First-principles data

SnGe3S4 (space group Pm), -1% uniaxial strain along [100] by PET-OMAD-S (machine-learned potential) -> strain energy Es 0.224 meV atom⁻¹, longitudinal stress in uniaxial tension (+) or compression (−) -0.330 GPa